Simulation summary

According to PBE, a neutral germanium vacancy defect (Vac_Ge) (site 1 of 2) in Ge₃SiO₈ [P2/m] (48-atom cell, from the pure elements) has an E_form of 10.9 eV.